Simulation summary

RPBE on r²SCAN geometries gives K on Al's site in NbAl3 in I4/mmm (the lowest of the inequivalent sites, rich limits set by the pure elements or spontaneous vacancies, ignoring other compounds) (remark: not checked against measurements) a heat of solution of bulk potassium at the Nb-rich limit of 4.91 eV and a heat of solution of bulk potassium at the Al-rich limit of 5.47 eV.

DFT-r2SCAN predicts that an In atom (neighbours O at 2.06, 2.07, 2.12, 2.28 and 2.51 Å; nearest metal Ga at 2.90 Å; 4.53 Å from the defect) at an O vacancy with one H 2.9 Å away (charge 0; as H on metal; the missing O was bonded to 3 In; the metals nearest to the vacant site are In at 2.1 Å, In at 2.5 Å, In at 2.6 Å, Ga at 2.7 Å and Ga at 3.1 Å) in amorphous In-Ga-Zn oxide (In:Ga:Zn = 2:1:3) (remark: not checked against measurements; a learned potential made the glass; the structure isn't a minimum in HSE06; it may ionize in a larger cell; this method's Ga and In couplings were 30 to 70% too small in two measured radicals; the isotropic part lacks core polarization; this form is never the stable one in HSE06) has an isotropic hyperfine parameter a for In-115 of 97.5 MHz, a principal ¹¹⁵In hyperfine coupling constant of least magnitude of 96.9 MHz, a second-strongest principal hyperfine coupling to the indium-115 nucleus of 97.0 MHz and a principal ¹¹⁵In hyperfine coupling constant of greatest magnitude of 98.7 MHz.

TASK on r²SCAN+rVV10 geometries gives a short-circuited Pt(111)/wurtzite AlN(0001)/Pt(111) capacitor (8 cation planes thick, fcc Pt strained to fit the film, abrupt single-domain model, with 1/3 N removed for each outermost cation at its top interface) (remark: not checked against measurements; an electrode reconstructed; such voltages were far off in lab checks, mostly with the wrong sign) a V<sub>built</sub>-in (top-electrode minus bottom-electrode electron barrier, zero electric displacement) of -1.53 V.

harmonic transition-state theory on RPBE//rev-vdW-DF2 gives the dissociation of adsorbed SiH<sub>3</sub>Br into adsorbed SiH<sub>2</sub>Br and adsorbed H on the Si-terminated (021) surface of ZrSi<sub>2</sub> (c < a < b setting) a log10 of the forward rate constant in s⁻¹ at 200 °C of 10.3, a log10 of the forward rate constant in s⁻¹ at 300 °C of 10.7, a log10 of the forward rate constant in s⁻¹ at 400 °C of 10.9, a log10 of the reverse rate coefficient in s⁻¹ per surface site at 300 °C, for unit coverages of the reacting species of 1.6 and a log10 of the reaction probability per gas-surface collision at 300 °C of -6.3.

RPBE gives diffusion of the pair of substitutional P and a vacancy on Al sites along the Σ5 (210)[001] symmetric tilt grain boundary in L12 Al3Sc (remark: not checked against measurements) a point-defect segregation energy from bulk Al<sub>3</sub>Sc (negative if exothermic) of -1.50 eV.

binary-encounter-Bethe (BEB) theory on G0W0 levels//ωB97X-D3(BJ) predicts that gaseous Hf(NHtBu)(OMe)3 (name: (tert-butylamido)trimethoxohafnium) (remark: not checked against measurements) has a total electron ionization cross section at 10 eV of 0.285 Å², a total electron ionization cross section at 12 eV of 1.51 Å², a total electron ionization cross section at 15 eV of 4.67 Å², a total electron ionization cross section at 20 eV of 12.1 Å², a total electron ionization cross section at 30 eV of 22.8 Å² and a total electron ionization cross section at 50 eV of 31.8 Å².

optB88-vdW//rev-vdW-DF2 gives the reaction Co(acac)* + H* → Co* + Hacac* on Co/Si-terminated CoSi2(110) (Hacac: acetylacetone (enol), acac: acetylacetonate) (remark: this method puts whole depositions too far uphill) an energy change of the surface reaction, each species adsorbed on its own of -0.30 eV.

RPBE predicts that ordinary Si–O bond in the vicinity of the interface of amorphous Al<sub>2</sub>O<sub>3</sub> on amorphous SiO<sub>2</sub> (0.4 Å into the amorphous Al2O3 from interface 1, total charge 0, reaction: among the atoms of Si-O + a free H atom, a step that breaks Al-O, Al-O and Al-O and forms Al-O and O-H) (remark: one path at one site in one model; a more direct path may be much lower; not checked against measurements) has a barrier for the forward reaction of 1.27 eV and a barrier height for the reverse reaction of 0.44 eV.

r²SCAN+rVV10 predicts that polar orthorhombic (Pca21) Hf<sub>0.5</sub>Zr<sub>0.5</sub>O<sub>2</sub> with Ba on 3.12% of the cation sites and compensating vacancies on 1.56% of the O sites ((111) epitaxial film, biaxial strain of +2%, alloy modelled by one Zr<sub>16</sub>Hf<sub>15</sub>BaO<sub>63</sub> SQS, spatially uniform switching where the spacer layers turn polar and the polar layers turn into spacers) (remark: not checked against measurements) has an energy difference between the reversed and initial states at fixed dopant positions of 17.3 meV per formula unit, a ferroelectric polarization P<sub>s</sub> along c, half of the total reversal 2P_s of 44.7 μC cm⁻² and an out-of-plane P<sub>s</sub> of 25.4 μC cm⁻².

ωB97M-V with measured sublimation enthalpies and rev-vdW-DF2's formation energy of the solid predicts that the reaction 5 TaF5(g) + 10.16 SiHCl3(g) + 11.97 H2(g) → Ta5Si3(s) + 60/17 SiF4(g) + 3.627 SiHF3(g) + 518/17 HCl(g) (remark: this method missed its lab check) has a ΔH<sub>r</sub> at 298 K of 10.76 eV.

r²SCAN with a full core hole predicts that an O atom (neighbours In at 2.10 Å (which has 5 O), In at 2.12 Å (5 O), In at 2.25 Å (6 O), In at 2.41 Å (6 O)) in amorphous phase of In-Ga-Zn-O with 2:1:1 cation stoichiometry (quenched, defect-free, sample ID 5, 1 eV broadening applied, energy calibrant: measured ZnO peak) (remark: not checked against measurements; a learned potential made the glass) has an O K-edge σ<sub>abs</sub> at peak 1 of 2 of 1.37 Mb and an O K-edge XAS peak cross-section (peak 2 of 2) of 0.68 Mb.

r²SCAN+rVV10//rev-vdW-DF2 gives the reaction Ni(CH<sub>2</sub>CHCH<sub>2</sub>)<sub>2</sub>* → Ni(CH<sub>2</sub>CHCH<sub>2</sub>)(CH<sub>2</sub>CCH<sub>2</sub>)* + H* on Si-terminated NiSi<sub>2</sub>(111) precovered with 5.2 CH<sub>3</sub> per nm² (supercell area of 1.15 nm²) (remark: the same calculation in rev-vdW-DF2 missed its lab check on clean surfaces' barriers; the surface itself rearranges) an activation energy (E<sub>a</sub>) relative to the adsorbed reactant state of 1.72 eV and an energy of the activated complex relative to the reactant in the gas phase of -0.19 eV.